Simulation summary

According to BEEF-vdW, tetragonal RhCoNiAl3 (110) in P4mm (6.2-Å-thick slab) has a theoretical band gap of 0.00 eV.
At the HSE06+D3(BJ) level, monoclinic Ti3Se3S2Te in Cm shows a theoretical band gap of 0.00 eV.